First-principles data

Ce2ZrO6 [P-3m1], (10-10) surface, 6.6 Å film; PBE; E_surf 1.08 J m-2
MnZn [#221], (110)-oriented surface, d_slab = 6.2 Å; PBEsol; E_surf 1.85 J m-2
δ′-dititanium nitride [#141], (001)-oriented surface, d_slab = 4.4 Å; SevenNet-0 (machine-learned potential); E_surf 1.76 J m-2
In2GaSb3 [Imm2], (010) surface, 6.8 Å film; PBEsol; E_surf 0.51 J m-2
hexagonal Na3Sb [P63/mmc], (0001) surface, 9.5 Å film; PBE+D3(BJ) (remark: doubtful: it includes the strain energy of another functional's geometry); E_surf 0.41 J m-2
ordered PbS0.4Se0.4Te0.2 [#166], (11-20)-oriented surface, d_slab = 4.3 Å; PBEsol; E_surf 0.26 J m-2
ordered NiGe0.5Si0.5 [#31], (100)-oriented surface, d_slab = 8.5 Å; PBE; E_surf 1.62 J m-2
AsCuNa [#194], (11-20)-oriented surface, d_slab = 6.1 Å; PET-OMat-S (machine-learned potential); E_surf 0.71 J m-2
ordered Mg0.5Zn0.5O [#156], (11-20)-oriented surface, d_slab = 4.9 Å; SevenNet-0+D3(BJ) (machine-learned potential); E_surf 1.47 J m-2
Ti2CrN3 [I4/mmm], (110) surface, 8.4 Å film; PBE; E_surf 1.07 J m-2
CdGeN2 [P3m1], (11-20) surface, 9.8 Å film; PBEsol; E_surf 0.67 J m-2
AlCu [#12], (100)-oriented surface, d_slab = 7.6 Å; PBEsol; E_surf 1.45 J m-2